MgS [Pnma] | hybrid DFT (HSE06) | calculated minimum direct band gap 4.31 eV
Ba8Ga3 [C2/m], (100) surface | r²SCAN+rVV10 | surface energy γ 0.47 J m⁻²
SmYGe₂ [Cmcm] | DFT (r2SCAN) (remark: 4f moments left out; the magnetic order is undecided) | largest atom-resolved magnetic moment 0.03 μB | magnetization 0.02 T | Fermi-level spin polarization magnitude 11 %
Ti₂TaSiB₂ [Cmcm] | DFT (r2SCAN) | V/N 12.1 A^3/atom
Y₅Zr₁₆N₂₄ [P-3m1] | DFT (r2SCAN) | calculated band gap Eg 0.00 eV
NaSr4Ni4PtCu2 [P-3m1] | r²SCAN+rVV10 | E_form -0.10 eV atom⁻¹
GeAs [C2/m] | DFT (r2SCAN) | crystal density 4.54 g/cm³ | energy above the convex hull of competing phases 12 meV/atom | cohesive energy (E_coh) 3.42 eV atom⁻¹ [experiment: GeAs (tetragonal high-pressure phase (distorted NaCl), quenched, I4mm): density = 6.1 g/cm³ (X-ray density)]
Zr₆CN [P-31c], V_{N}× defect, nitrogen chemical potential at its upper limit | DFT (r2SCAN) | ΔEf 4.31 eV
Cu₁₆Zn₈Ge₇TeS₃₂ [P-4] | DFT (r2SCAN) | magnetic moment per atom 0.00 μB/atom
Mg₇Co₂O₉ [Fm-3m] | hybrid DFT (HSE06) | V/N 9.3 A^3/atom
ZnTiN₂ [P2₁] | an optimally tuned hybrid (PBE-based) | optimally tuned αSR 17.3 % | spread of the WF selected for tuning 1.62 Å²
Hf₃NiPt₂(100) [Cmcm], spin-restricted | DFT (r2SCAN) | surface energy γ 2.06 J m⁻²
Y₃Cd₂Ga₄Ge₂(0001) [P-3m1] | DFT (r2SCAN) | work function φ 3.82 eV
NaCa₁₄Ru(O₂)₁₆ [C2/m] | DFT (r2SCAN) | V/N 12.5 A^3/atom
TlS [C2/c] | r²SCAN+rVV10 | magnetic moment per atom 0.00 μB/atom
TlBr₂Cl(101) [Pnna] | r²SCAN+rVV10 | electron affinity at the semilocal level 6.20 eV | VBM depth below vacuum (semi-local functional) 7.73 eV
FeSbO₃ [R-3] | r²SCAN+U | shear modulus of elasticity 21 GPa | E-modulus 51 GPa
Lu₂Y₂C₃ [C2] | r²SCAN+rVV10 | crystal density 8.17 g/cm³ | energy above the convex hull of competing phases 31 meV/atom | cohesive energy (E_coh) 6.32 eV atom⁻¹
TlV₄Se₅S₃ [Cm] | DFT (r2SCAN) (remark: the magnetic order is undecided) | magnetic moment per atom 0.39 μB/atom
Pd₁₅Te₄ [P2₁3] | DFT (r2SCAN) | E_form -0.21 eV atom⁻¹
Zr3NbMoMnGe3 [Imm2] | DFT (r2SCAN) | average energy of a set of vacancies 2.40 eV
AgAl₅Te₂Se₆ [P2] | r²SCAN+rVV10 | shear modulus of elasticity 21 GPa | E-modulus 55 GPa
Zr₂Ru₄PbSn [P4/mmm] | DFT (r2SCAN) | crystal density 11.17 g/cm³ | energy above the convex hull of competing phases 14 meV/atom | cohesive energy (E_coh) 5.83 eV atom⁻¹
Cu₂HgSnTeSe₃ [Cm], Hᵢ defect | a hydrogen-like model (on r²SCAN+rVV10's band mass) (remark: a hydrogen-like estimate) | deepest defect level measured from the nearest band edge 0.01 eV | donor ionization energy ΔED from the conduction band edge 0.01 eV
ZnPdO₃ [R-3] | NEVPT2 | position of the ³T_2(³F) band of Ni²⁺ 0.99 eV | Ni²⁺ ³T_1(F) absorption band energy 1.68 eV | Ni²⁺ ³A_2 → ³T_1(P) transition energy 3.28 eV
Ca₂CuAl₂Si₃ [P3m1] | DFT (r2SCAN) | bulk elastic modulus 66 GPa
GaAl3O6 [Ia-3] | DFT (r2SCAN) | shear modulus of elasticity 127 GPa | E-modulus 323 GPa
Sb4TeSe5 [Cm] | G0W0 from r²SCAN (with r²SCAN's spin-orbit coupling added) | calculated direct bandgap Eg,dir (G0W0 with SOC) 0.89 eV | calculated ΔEg (direct minus fundamental, SOC-corrected G0W0) 0.14 eV
Sr₈O₇ [Fm-3m] | DFT (r2SCAN) | bulk elastic modulus 78 GPa
Hf₂N₂Po [P4₂/nmc] | DFT (r2SCAN) | calculated band gap Eg 0.88 eV
ScInF₄ [Cmcm] | DFT (r2SCAN) | magnetic moment per atom 0.00 μB/atom
MgMo₃F₂₀ [P2₁/c] | r²SCAN+U+rVV10 | shear modulus of elasticity 8 GPa | E-modulus 21 GPa